Calculated properties

## amorphous indium gallium zinc oxide with an atomic ratio of In:Ga:Zn = 4:1:1, In atom (bonded to 5 O at 2.07 to 2.22 Å), defect-free, quenched sample 2
HSE06 on r2SCAN geometries results
remark: such values missed their lab check, which had only other elements; a learned potential made the glass
C_Q (e²qQ/h) of ¹¹⁵In: 278 MHz

## In-Ga-O in the amorphous phase (In:Ga at. ratio 2:1), In atom (bonded to 6 O; 3.63 Å from the defect) at interstitial H (charge +1; as a hydroxyl; nearest metals Ga at 2.4 Å, In at 2.4 Å, Ga at 2.6 Å, Ga at 2.6 Å and In at 2.8 Å)
HSE06 on r2SCAN geometries results
remark: such values missed their lab check, which had only other elements; a learned potential made the glass; includes a lasting rearrangement of the glass
C_Q (e²qQ/h) of ¹¹⁵In: 205 MHz

## amorphous InGaZnO4, In atom (bonded to 5 O; 3.20 Å from the defect) at an O vacancy holding two H (charge +2; as one H on metal and a hydroxyl; the missing O was bonded to 1 In, 1 Ga and 1 Zn; nearest metals Zn at 1.9 Å, Ga at 2.0 Å, In at 2.5 Å, Ga at 2.7 Å and Ga at 3.1 Å)
r2SCAN results
remark: such values missed their lab check, which had only other elements; a learned potential made the glass; the sign means little, as η is near 1
C_Q (e²qQ/h) of ¹¹⁵In: 186 MHz
quadrupolar asymmetry: 0.98

## amorphous indium gallium zinc oxide with an atomic ratio of In:Ga:Zn = 10:1:1, In atom (bonded to 6 O at 2.04 to 2.52 Å), defect-free, quenched sample 3
r2SCAN with semicore states results
remark: such values missed their lab check, which had only other elements; a learned potential made the glass
C_Q (e²qQ/h) of ¹¹⁵In: -350 MHz

## amorphous indium gallium zinc oxide with an atomic ratio of In:Ga:Zn = 1:1:2, In atom (with a share of the trapped electrons; neighbours O at 2.15, 2.16 and 2.24 Å; nearest metal In at 2.87 Å; 3.95 Å from the defect) at interstitial H (charge -1; as a hydroxyl; nearest metals Zn at 2.5 Å, Zn at 2.6 Å, Ga at 2.9 Å, In at 3.4 Å and Ga at 3.5 Å)
LAK on r2SCAN geometries results
remark: such values missed their lab check, which had only other elements; a learned potential made the glass; metals trap two of the electrons, and in HSE06 such forms are almost never as stable as charge +1; the sign means little, as η is near 1
C_Q (e²qQ/h) of ¹¹⁵In: -299 MHz
quadrupolar asymmetry: 0.87

## amorphous indium gallium zinc oxide with an atomic ratio of In:Ga:Zn = 4:2:3, In atom (bonded to 5 O; 3.73 Å from the defect) at an O vacancy holding one H (charge +1; as H on metal; the missing O was bonded to 1 In, 1 Ga and 2 Zn; nearest metals Zn at 1.8 Å, Zn at 2.1 Å, In at 2.5 Å, Ga at 2.9 Å and Zn at 3.4 Å)
r2SCAN results
remark: such values missed their lab check, which had only other elements; a learned potential made the glass
C_Q (e²qQ/h) of ¹¹⁵In: 206 MHz
quadrupolar asymmetry: 0.21

## amorphous indium gallium zinc oxide with an atomic ratio of In:Ga:Zn = 3:1:2, In atom (bonded to 6 O at 2.15 to 2.29 Å), defect-free, quenched sample 3
HSE06 on r2SCAN geometries results
remark: such values missed their lab check, which had only other elements; a learned potential made the glass
C_Q (e²qQ/h) of ¹¹⁵In: -133 MHz

## amorphous indium gallium zinc oxide with an atomic ratio of In:Ga:Zn = 2:1:1, In atom (bonded to 6 O; 3.14 Å from the defect) at interstitial H (charge -1; as H on metal; nearest metals Ga at 1.9 Å, In at 2.0 Å, Zn at 2.5 Å, In at 3.0 Å and In at 3.1 Å)
LAK on r2SCAN geometries results
remark: such values missed their lab check, which had only other elements; a learned potential made the glass; usually not the lowest form at this charge
C_Q (e²qQ/h) of ¹¹⁵In: -102 MHz

## amorphous indium gallium zinc oxide with an atomic ratio of In:Ga:Zn = 5:1:6, In atom (bonded to 6 O at 2.08 to 2.29 Å), defect-free, quenched sample 3
LAK on r2SCAN geometries results
remark: such values missed their lab check, which had only other elements; a learned potential made the glass; the sign means little, as η is near 1
C_Q (e²qQ/h) of ¹¹⁵In: 179 MHz

## amorphous indium gallium zinc oxide with an atomic ratio of In:Ga:Zn = 3:2:1, In atom (bonded to 5 O and 1 H; to 6 O without the defect; 2.12 Å from the defect) at an O vacancy holding one H (charge +1; as H on metal; the missing O was bonded to 3 In and 1 Ga; nearest metals In at 1.9 Å, In at 2.2 Å, In at 2.6 Å, Ga at 2.7 Å and In at 3.8 Å)
HSE06 on r2SCAN geometries results
remark: such values missed their lab check, which had only other elements; a learned potential made the glass; the sign means little, as η is near 1
C_Q (e²qQ/h) of ¹¹⁵In: -166 MHz

## amorphous-phase In2O3, In atom (bonded to 5 O; 3.88 Å from the defect) at an O vacancy holding one H (charge +1; as H on metal; the missing O was bonded to 3 In; nearest metals In at 2.2 Å, In at 2.2 Å, In at 2.3 Å, In at 3.8 Å and In at 3.8 Å)
LAK on r2SCAN geometries results
remark: such values missed their lab check, which had only other elements; a learned potential made the glass; the sign means little, as η is near 1
C_Q (e²qQ/h) of ¹¹⁵In: 88 MHz

## amorphous In-Ga oxide (In:Ga = 1:2), In atom (bonded to 5 O; 2.94 Å from the defect) at interstitial H (charge +1; as a hydroxyl; nearest metals Ga at 2.5 Å, Ga at 2.6 Å, In at 2.7 Å, Ga at 2.7 Å and In at 2.9 Å)
HSE06 on r2SCAN geometries results
remark: such values missed their lab check, which had only other elements; a learned potential made the glass; includes a lasting rearrangement of the glass
C_Q (e²qQ/h) of ¹¹⁵In: -162 MHz

## amorphous indium gallium zinc oxide with an atomic ratio of In:Ga:Zn = 2:2:1, In atom (bonded to 5 O; 3.52 Å from the defect) at interstitial H (charge +1; as a hydroxyl; nearest metals Ga at 2.4 Å, Zn at 2.5 Å, Ga at 2.5 Å, Ga at 2.8 Å and In at 2.9 Å)
LAK on r2SCAN geometries results
remark: such values missed their lab check, which had only other elements; a learned potential made the glass; includes a lasting rearrangement of the glass
C_Q (e²qQ/h) of ¹¹⁵In: 306 MHz

## amorphous In-Ga-Zn oxide (In:Ga:Zn = 2:3:1), In atom (bonded to 5 O; 3.95 Å from the defect) at interstitial H (charge +1; as a hydroxyl; nearest metals Ga at 2.4 Å, In at 2.6 Å, In at 2.9 Å, Zn at 3.0 Å and Ga at 3.1 Å)
LAK on r2SCAN geometries results
remark: such values missed their lab check, which had only other elements; a learned potential made the glass; includes a lasting rearrangement of the glass; the sign means little, as η is near 1
C_Q (e²qQ/h) of ¹¹⁵In: -205 MHz

## In-Zn-O in the amorphous phase (In:Zn at. ratio 1:1), In atom (bonded to 5 O; 2.72 Å from the defect) at interstitial H (charge -1; as a hydroxyl; nearest metals Zn at 2.4 Å, Zn at 2.5 Å, In at 2.5 Å, In at 2.6 Å and In at 2.7 Å)
HSE06 on r2SCAN geometries results
remark: such values missed their lab check, which had only other elements; a learned potential made the glass; it may ionize in a larger cell; metals trap two of the electrons, and in HSE06 such forms are almost never as stable as charge +1; includes a lasting rearrangement of the glass
C_Q (e²qQ/h) of ¹¹⁵In: 254 MHz

## In-Ga-O in the amorphous phase (In:Ga at. ratio 1:1), In atom (bonded to 5 O at 2.02 to 2.30 Å), defect-free, quenched sample 3
LAK on r2SCAN geometries results
remark: such values missed their lab check, which had only other elements; a learned potential made the glass; the sign means little, as η is near 1
C_Q (e²qQ/h) of ¹¹⁵In: -184 MHz